r2SCAN run on Ca2Ir2Al (Immm) finished: ħω_p = 4.11 eV, rms electron group velocity at EF = 6.50 ×10⁵ m/s, interconnect figure of merit ρλ = 20.1 ×10⁻¹⁶ Ω m², smallest principal plasma frequency = 2.82 eV, largest intraband plasma frequency = 4.70 eV, resistivity × MFP along the best axis = 16.7 ×10⁻¹⁶ Ω m²